{"compound": "GaCuNb2", "space_group": "P4/mmm, no. 123", "method": "r²SCAN", "absolute value of the nuclear quadrupole coupling constant of copper [MHz]": 21.7, "frequency of the uppermost Cu NQR line [MHz]": 10.8, "electric field gradient Vzz at Ga [×10²¹ V/m²]": -5.77, "EFG asymmetry (Ga)": 0.00, "absolute value of the nuclear quadrupole coupling constant of gallium [MHz]": 23.9, "frequency of the uppermost Ga NQR line [MHz]": 11.9}
{"compound": "NiCo2YB", "space_group": "P4/mmm, no. 123", "method": "r²SCAN", "absolute value of the nuclear quadrupole coupling constant of boron [MHz]": 0.115, "frequency of the uppermost B NQR line [MHz]": 0.066}
{"compound": "Cr2CaBaO8", "space_group": "P-3m1, no. 164", "method": "r²SCAN", "absolute value of the nuclear quadrupole coupling constant of calcium [MHz]": 3.38, "frequency of the uppermost Ca NQR line [MHz]": 0.724, "electric field gradient Vzz at Cr [×10²¹ V/m²]": 1.04, "EFG asymmetry (Cr)": 0.00, "absolute value of the nuclear quadrupole coupling constant of chromium [MHz]": 3.76, "frequency of the uppermost Cr NQR line [MHz]": 1.88}
{"compound": "In2NbTi2", "space_group": "C2/m, no. 12", "method": "r²SCAN", "absolute value of the nuclear quadrupole coupling constant of niobium [MHz]": 45.4, "frequency of the uppermost Nb NQR line [MHz]": 6.99, "electric field gradient Vzz at In [×10²¹ V/m²]": -14.6, "EFG asymmetry (In)": 0.24, "absolute value of the nuclear quadrupole coupling constant of indium [MHz]": 273, "frequency of the uppermost In NQR line [MHz]": 45.3}
{"compound": "ordered Cs0.8K0.2F", "space_group": "I4/m, no. 87", "method": "r²SCAN", "absolute value of the nuclear quadrupole coupling constant of potassium [MHz]": 2.98, "frequency of the uppermost K NQR line [MHz]": 1.49}
{"compound": "Ta3CoGa2C", "space_group": "Fd-3m", "method": "r²SCAN", "absolute value of the nuclear quadrupole coupling constant of cobalt [MHz]": 49.6, "frequency of the uppermost Co NQR line [MHz]": 10.6, "electric field gradient Vzz at Ga [×10²¹ V/m²]": 3.03, "EFG asymmetry (Ga)": 0.00, "absolute value of the nuclear quadrupole coupling constant of gallium [MHz]": 12.5, "frequency of the uppermost Ga NQR line [MHz]": 6.26}
{"compound": "TiCuRbSe2S", "space_group": "Cmcm, no. 63", "method": "r²SCAN", "absolute value of the nuclear quadrupole coupling constant of copper [MHz]": 10.4, "frequency of the uppermost Cu NQR line [MHz]": 5.61, "electric field gradient Vzz at Ti [×10²¹ V/m²]": -1.58, "EFG asymmetry (Ti)": 0.89, "absolute value of the nuclear quadrupole coupling constant of titanium [MHz]": 9.44, "frequency of the uppermost Ti NQR line [MHz]": 1.85}
{"compound": "GaCo2Sc2", "space_group": "Immm, no. 71", "method": "r²SCAN", "absolute value of the nuclear quadrupole coupling constant of cobalt [MHz]": 10.5, "frequency of the uppermost Co NQR line [MHz]": 2.19, "electric field gradient Vzz at Ga [×10²¹ V/m²]": 10.6, "EFG asymmetry (Ga)": 0.71, "absolute value of the nuclear quadrupole coupling constant of gallium [MHz]": 44.0, "frequency of the uppermost Ga NQR line [MHz]": 23.8}
{"compound": "CuMn2(PO4)2", "space_group": "P-1", "method": "r2SCAN+U", "absolute value of the nuclear quadrupole coupling constant of manganese [MHz]": 27.6, "frequency of the uppermost Mn NQR line [MHz]": 7.97, "electric field gradient Vzz at P [×10²¹ V/m²]": -1.87, "EFG asymmetry (P)": 0.48}
{"compound": "W2FeB2", "space_group": "Immm", "method": "r²SCAN", "absolute value of the nuclear quadrupole coupling constant of boron [MHz]": 0.363, "frequency of the uppermost B NQR line [MHz]": 0.191}
{"compound": "NiZrAs", "space_group": "P-6m2, no. 187", "method": "r²SCAN", "absolute value of the nuclear quadrupole coupling constant of nickel [MHz]": 7.67, "frequency of the uppermost Ni NQR line [MHz]": 3.83, "electric field gradient Vzz at As [×10²¹ V/m²]": 0.16, "EFG asymmetry (As)": 0.00, "absolute value of the nuclear quadrupole coupling constant of arsenic [MHz]": 1.22, "frequency of the uppermost As NQR line [MHz]": 0.611}
{"compound": "RbSrHgBr5", "space_group": "C2/c", "method": "r2SCAN+rVV10", "absolute value of the nuclear quadrupole coupling constant of strontium [MHz]": 40.7, "frequency of the uppermost Sr NQR line [MHz]": 6.79}
{"compound": "Rb6O2BrCl", "space_group": "Cmmm, no. 65", "method": "r2SCAN+rVV10", "absolute value of the nuclear quadrupole coupling constant of bromine [MHz]": 12.1, "frequency of the uppermost Br NQR line [MHz]": 6.38, "electric field gradient Vzz at Cl [×10²¹ V/m²]": 0.52, "EFG asymmetry (Cl)": 0.23, "absolute value of the nuclear quadrupole coupling constant of chlorine [MHz]": 1.03, "frequency of the uppermost Cl NQR line [MHz]": 0.522}
{"compound": "Sn3Rh4ScLa2", "space_group": "P-4m2, no. 115", "method": "r²SCAN", "absolute value of the nuclear quadrupole coupling constant of scandium [MHz]": 14.7, "frequency of the uppermost Sc NQR line [MHz]": 3.15}
{"compound": "MnGeOTe", "space_group": "P2_1/m, no. 11", "method": "r²SCAN", "absolute value of the nuclear quadrupole coupling constant of germanium [MHz]": 98.6, "frequency of the uppermost Ge NQR line [MHz]": 16.3, "electric field gradient Vzz at O [×10²¹ V/m²]": -5.17, "EFG asymmetry (O)": 0.13, "absolute value of the nuclear quadrupole coupling constant of oxygen [MHz]": 3.20, "frequency of the uppermost O NQR line [MHz]": 0.957}
{"compound": "Ga4NiGd", "space_group": "Cmcm, no. 63", "method": "r²SCAN", "absolute value of the nuclear quadrupole coupling constant of nickel [MHz]": 6.52, "frequency of the uppermost Ni NQR line [MHz]": 3.27}
{"compound": "Na2LuMoO8P", "space_group": "Ibca, no. 73", "method": "r²SCAN", "absolute value of the nuclear quadrupole coupling constant of lutetium [MHz]": 563, "frequency of the uppermost Lu NQR line [MHz]": 108, "electric field gradient Vzz at Mo [×10²¹ V/m²]": -4.29, "EFG asymmetry (Mo)": 0.95, "absolute value of the nuclear quadrupole coupling constant of molybdenum [MHz]": 2.28, "frequency of the uppermost Mo NQR line [MHz]": 0.609}
{"compound": "LaBa4S5", "space_group": "I4/m, no. 87", "method": "r2SCAN+rVV10", "absolute value of the nuclear quadrupole coupling constant of lanthanum [MHz]": 48.4, "frequency of the uppermost La NQR line [MHz]": 10.4}
{"compound": "V2NbSi", "space_group": "Cmcm, no. 63", "method": "r²SCAN", "absolute value of the nuclear quadrupole coupling constant of vanadium [MHz]": 3.13, "frequency of the uppermost V NQR line [MHz]": 0.652, "electric field gradient Vzz at Si [×10²¹ V/m²]": -1.26, "EFG asymmetry (Si)": 0.81}
{"compound": "TiHf2Ca3As6", "space_group": "C2/m, no. 12", "method": "r²SCAN", "absolute value of the nuclear quadrupole coupling constant of titanium [MHz]": 7.52, "frequency of the uppermost Ti NQR line [MHz]": 1.61}
{"compound": "Ra2OIF", "space_group": "C2/m, no. 12", "method": "r2SCAN+rVV10", "absolute value of the nuclear quadrupole coupling constant of iodine [MHz]": 62.4, "frequency of the uppermost I NQR line [MHz]": 16.8, "electric field gradient Vzz at F [×10²¹ V/m²]": 0.71, "EFG asymmetry (F)": 0.94}
{"compound": "Zn5Cu2Ni", "space_group": "I4/mmm, no. 139", "method": "r²SCAN", "absolute value of the nuclear quadrupole coupling constant of copper [MHz]": 9.54, "frequency of the uppermost Cu NQR line [MHz]": 4.77}
{"compound": "PdRh3Sr2Ge4", "space_group": "P-4m2, no. 115", "method": "r²SCAN", "absolute value of the nuclear quadrupole coupling constant of palladium [MHz]": 109, "frequency of the uppermost Pd NQR line [MHz]": 32.8}
{"compound": "PdNi6Ti", "space_group": "P4/mmm, no. 123", "method": "r²SCAN", "absolute value of the nuclear quadrupole coupling constant of palladium [MHz]": 0.744, "frequency of the uppermost Pd NQR line [MHz]": 0.223}
{"compound": "Cu3CaBa2F14", "space_group": "C2/c, no. 15", "method": "r²SCAN", "absolute value of the nuclear quadrupole coupling constant of calcium [MHz]": 2.24, "frequency of the uppermost Ca NQR line [MHz]": 0.441}
{"compound": "Bi3MgZn2O8", "space_group": "P-1", "method": "r²SCAN", "absolute value of the nuclear quadrupole coupling constant of zinc [MHz]": 21.9, "frequency of the uppermost Zn NQR line [MHz]": 6.09}
{"compound": "WVNbTa", "space_group": "Pmmm, no. 47", "method": "r²SCAN", "absolute value of the nuclear quadrupole coupling constant of niobium [MHz]": 50.4, "frequency of the uppermost Nb NQR line [MHz]": 8.25, "electric field gradient Vzz at V [×10²¹ V/m²]": -0.89, "EFG asymmetry (V)": 0.51, "absolute value of the nuclear quadrupole coupling constant of vanadium [MHz]": 1.13, "frequency of the uppermost V NQR line [MHz]": 0.235}
{"compound": "IrGd2LiO6", "space_group": "P2_1/c, no. 14", "method": "r²SCAN", "absolute value of the nuclear quadrupole coupling constant of gadolinium [MHz]": 434, "frequency of the uppermost Gd NQR line [MHz]": 224}
{"compound": "Bi3Pt4Ba2Sb", "space_group": "P-4m2, no. 115", "method": "r2SCAN+rVV10", "absolute value of the nuclear quadrupole coupling constant of antimony [MHz]": 171, "frequency of the uppermost Sb NQR line [MHz]": 51.3}
{"compound": "AlCr2Ti2C3 MAX phase", "method": "r²SCAN", "absolute value of the nuclear quadrupole coupling constant of chromium [MHz]": 5.22, "frequency of the uppermost Cr NQR line [MHz]": 2.66, "electric field gradient Vzz at Al [×10²¹ V/m²]": -4.14, "EFG asymmetry (Al)": 0.00, "absolute value of the nuclear quadrupole coupling constant of aluminum [MHz]": 14.7, "frequency of the uppermost Al NQR line [MHz]": 4.41}
{"compound": "CrInBr6", "space_group": "C2, no. 5", "method": "r2SCAN+U+rVV10", "absolute value of the nuclear quadrupole coupling constant of chromium [MHz]": 0.941, "frequency of the uppermost Cr NQR line [MHz]": 0.471}
{"compound": "ZnPt5Nb", "space_group": "P4/mmm, no. 123", "method": "r²SCAN", "absolute value of the nuclear quadrupole coupling constant of zinc [MHz]": 0.926, "frequency of the uppermost Zn NQR line [MHz]": 0.278}